Relaxed structures from a DFT study of the reaction HI* → H* + I* on Si-terminated tetragonal WSi2(112) precovered with 6.4 I per nm²

They can include metastable forms and reference structures, such as a clean host or a free molecule. Learned potentials proposed many of the starting structures, and made any amorphous part.

A slab (I8Si60W24), relaxed in rev-vdW-DF2 with the first 48 atoms held:
92
Lattice="12.8777 0 0 -3.2607 9.6582 0 0 0 27.5" pbc="T T F"
Si 3.079 3.092 6
Si 9.518 3.092 6
Si -0.154 6.311 6
Si 6.285 6.311 6
Si 3.051 9.531 6
Si 9.49 9.531 6
Si 5.51 2.3 6.67
Si 11.949 2.3 6.67
Si 2.276 5.519 6.67
Si 8.715 5.519 6.67
Si -0.957 8.739 6.67
Si 5.482 8.739 6.67
W 1.479 1.485 7.322
W 7.918 1.485 7.322
W 4.685 4.705 7.322
W 11.124 4.705 7.322
W 1.451 7.924 7.322
W 7.89 7.924 7.322
Si 3.887 0.671 7.973
Si 10.326 0.671 7.973
Si 0.654 3.89 7.973
Si 7.093 3.89 7.973
Si 3.86 7.109 7.973
Si 10.299 7.109 7.973
Si 3.085 3.098 8.643
Si 9.524 3.098 8.643
Si -0.148 6.317 8.643
Si 6.29 6.317 8.643
Si 3.057 9.537 8.643
Si 9.496 9.537 8.643
W 5.493 2.283 9.294
W 11.932 2.283 9.294
W 2.26 5.503 9.294
W 8.699 5.503 9.294
W -0.973 8.722 9.294
W 5.465 8.722 9.294
Si 1.462 1.468 9.946
Si 7.901 1.468 9.946
Si 4.668 4.688 9.946
Si 11.107 4.688 9.946
Si 1.435 7.907 9.946
Si 7.874 7.907 9.946
Si 3.893 0.676 10.616
Si 10.332 0.676 10.616
Si 0.66 3.896 10.616
Si 7.099 3.896 10.616
Si 3.866 7.115 10.616
Si 10.304 7.115 10.616
W 3.043 9.536 11.238
W 3.088 3.095 11.284
W 9.506 3.102 11.274
W -0.132 6.306 11.318
W 6.285 6.284 11.284
W 9.49 9.543 11.254
Si 5.467 2.312 11.876
Si 11.954 2.307 11.875
Si 8.706 5.504 11.882
Si -0.962 8.75 11.878
Si 5.437 8.751 11.904
Si 2.267 5.504 12.015
Si 7.992 1.423 12.652
Si 1.448 1.471 12.692
Si 4.743 4.645 12.653
Si 7.851 7.899 12.734
Si 1.524 7.97 12.671
Si 11.119 4.698 12.783
W 10.364 0.688 13.133
W 10.264 7.156 13.105
W 3.87 0.698 13.169
W 0.659 3.825 13.181
W 3.933 7.13 13.18
W 7.168 3.924 13.267
Si -0.313 6.74 13.837
Si 9.424 9.474 13.848
Si 3.022 3.002 13.935
Si 9.564 3.035 13.866
Si 6.311 6.268 13.877
Si 6.069 1.588 14.091
Si 12.014 2.228 14.496
Si 9.017 5.484 14.489
Si 5.875 8.584 14.511
Si 2.797 8.944 14.545
Si -1.16 9.074 14.547
Si 3.447 5.261 14.737
I 0.487 5.26 15.702
I 6.823 2.989 16.053
I 11.808 2.178 17
I 9.197 5.532 16.988
I 6.209 8.466 16.978
I 2.3 8.817 16.991
I -1.506 8.987 17.019
I 3.891 4.996 17.204
